Calculated properties

Rb2CO3 in P63/mcm; DFT (PBE) (remark: doubtful: it includes the strain energy of another functional's geometry); E_form: -1.7 eV per atom [experiment: Rb2CO3 (P21/c): formation enthalpy -1136 kJ/mol (298 K)]